First-principles data

hydrogen-passivated Si(100)-2×1 surface with a single H on every dimer atom, C atom (in C4H10AlO; bonded to 3 H and C; one of 2 alike) of the adsorbed product of the step Si-H* + AlMe2(OiPr) → Si-AlMe(OiPr)* + CH4, surface concentration Γ = 0.85 nm⁻² by r2SCAN+rVV10 (remark: the product may have lower forms) → C-H bond distance 1.09 Å, carbon–carbon bond length 1.52 Å, vertical offset Δz from the highest non-H atom of the pre-adsorption surface 4.2 Å